Simulation summary

1. the reaction 5 MoH2Cp2(g) + 3/2 Si2Cl6(g) + 29/2 H2(g) → Mo5Si3(s) + 5 CpH(g) + 25/2 C2H4(g) + 9 HCl(g): RPBE//rev-vdW-DF2 (remark: this method missed its lab check, putting depositions too far uphill) ΔE_rxn (electronic) 0.16 eV, free energy of reaction, ΔG_r, at 200 °C and a partial pressure of 1 bar for each gas -4.51 eV, free energy of reaction, ΔG_r, at 300 °C and a partial pressure of 1 bar for each gas -5.85 eV, free energy of reaction, ΔG_r, at 400 °C and a partial pressure of 1 bar for each gas -7.11 eV
2. α-cristobalite SiO2(101) with 4.9 single silanols per nm², band of the Si-O stretch of OH bonded to Si (mixed with the bend of OH bonded to Si; motion of the slab's own bonds; 5 modes per cell) at the reacting site after the step Ta-O-H* + HfCl4 → Ta-O-HfCl3* + HCl (earlier: TaCl5 binds at O-H and loses Cl as HCl, then H2O replaces the grafted group's Cl with OH, releasing HCl (four times)), 1.6 nm² cell: rev-vdW-DF2 (remark: the product may have lower forms) avg. bond length (stretching bonds) 1.634 Å
3. corundum (alumina), H_i–Zr_Al complex, charge -1, spin 1/2, about C1 symmetry, nucleus: Al with 6 O at 1.82 to 1.98 Å, 3.63 Å from the atom with the most spin: DD-PBE0 on HSE06 geometries aluminum-27 nuclear quadrupole coupling eQV_zz/h -3.63 MHz, Voronoi atomic spin population ρ 0.003 electrons
4. a-In–Ga–Zn–O with cation ratio In:Ga:Zn = 4:1:1, O atom (bonded to 3 In and 1 Zn; 2.81 Å from the defect) at an O vacancy (charge +2; the missing O was bonded to 2 In and 1 Ga; nearest metals Ga at 2.2 Å, In at 2.3 Å, In at 2.4 Å, Zn at 3.0 Å and In at 3.0 Å): LAK on r2SCAN geometries (remark: such values missed their lab check; a learned potential made the glass; includes a lasting rearrangement of the glass) C_Q (e²qQ/h) of ¹⁷O -2.00 MHz
5. a-In–Ga–Zn–O with cation ratio In:Ga:Zn = 1:1:2, Zn atom (neighbours O at 1.99, 1.99 and 2.02 Å; H at 1.66 Å; nearest metal Zn at 2.66 Å; 1.66 Å from the defect) at an O vacancy holding one H (charge -1; as H on metal; the missing O was bonded to 2 Ga and 1 Zn; nearest metals Ga at 1.5 Å, Ga at 1.7 Å, Zn at 2.1 Å, Zn at 3.2 Å and Zn at 3.4 Å): r2SCAN meta-GGA (remark: not checked against measurements; a learned potential made the glass; metals trap two of the electrons, and in HSE06 such forms are almost never as stable as charge +1; without the cell's charged background, about 0.2 eV higher per unit of positive charge; with the core hole its sign may differ) Zn 1s binding energy shift in the initial-state approximation, relative to the Zn mean in the pristine film 0.46 eV, Zn 1s binding energy shift in the initial-state approximation, relative to the same atom without the defect 0.41 eV
6. a single Co adatom on one layer of pseudomorphic Ru on Rh(111): r2SCAN+rVV10 (remark: this method missed its lab check on metal adatoms; the program warned about an electronic state; the slab's magnetism may be an artefact; the added element's arrangement is assumed) adsorption energy relative to the free atom (negative = bound) -4.218 eV
7. bare Pt(111), ordered monolayer of the carboxylic acid C13H10O2 (R-COOH → RCOO* + ½ H2, R = biphenyl-4-yl), 3.75 molecules per nm², 1 per cell: r2SCAN+rVV10 on rev-vdW-DF2 geometries (remark: not checked against measurements) grafting energy per molecule from the vapour onto the ungrafted surface (favourable when negative) -0.96 eV, work function of the unfunctionalized surface 5.85 eV
8. diamond cubic Si (space group Fd-3m), Pt on Si's site next to Te on Si's site, charge +1, spin 1/2, about Cs symmetry, nucleus: Si with 1 Pt at 2.32 Å and 3 Si at 2.33 to 2.41 Å, 2.32 Å from the atom with the most spin, mean of 2 alike: r2SCAN on HSE06 geometries Voronoi atomic spin population ρ 0.063 electrons
9. Ge(100)-(2×1) with one OH and one H on each dimer (OH all on the same side of the row) and adsorbed HCOOH, molecular adsorption, coverage 0.78 nm⁻²: ωB97M-V//r2SCAN+rVV10 (remark: not checked against measurements) E_ad (negative values indicate attraction to the surface) -0.80 eV
10. a-In–Ga–Zn–O with cation ratio In:Ga:Zn = 1:4:1, O atom (bonded to 3 Ga; 3.31 Å from the defect) at an O vacancy (charge +2; the missing O was bonded to 2 Ga and 1 Zn; nearest metals Ga at 1.9 Å, Zn at 2.1 Å, Ga at 2.6 Å, Ga at 3.4 Å and Ga at 3.4 Å): LAK on r2SCAN geometries (remark: such values missed their lab check; a learned potential made the glass; includes a lasting rearrangement of the glass) C_Q (e²qQ/h) of ¹⁷O 4.29 MHz
11. pentatitanium trisilicide (Ti5Si3) (space group P63/mcm), S_i center, at 1 bar S2, assuming no compound formation: PBEsol on rescaled r2SCAN geometries (remark: not checked against measurements; beyond the dilute limit, so only a formal value) base-10 logarithm of the solid solubility of sulfur at 100 °C in atoms per matrix atom 49.1, base-10 logarithm of the solid solubility of sulfur at 400 °C in atoms per matrix atom 24.6, base-10 logarithm of the solid solubility of sulfur at 800 °C in atoms per matrix atom 13.2
12. ZnO (wurtzite), Ca content 25% of cation sites, (0001) thin film under +3% biaxial strain, one quasirandom Zn36Ca12O48 supercell: DFT-LDA (remark: not checked against measurements) ε_⊥^S (static, E ⊥ c) 9.23, static dielectric constant along c at fixed strain 11.76